Computed values

With r2SCAN+rVV10, we obtain for a lone Si ad-atom on Mo(211) (remark: the slab's magnetism may be an artefact) a distance to the nearest Mo atom (at its lowest site) of 2.48 Å, a height above the clean surface's outermost atom (at its lowest site) of 1.06 Å, a Bader charge (at its lowest site) of -0.54 e and a magnitude of its Hirshfeld spin moment (at its lowest site) of 0.00 μB.